Calculated properties

We ran r²SCAN Berry phase and orbital centroids on hBN with C on B(0,-1) B(1,1) N(-1,-2) N(0,0) and O on N(-1,0) and Be on B(-1,0) and found that its Stark dipole moment is 8.36 D.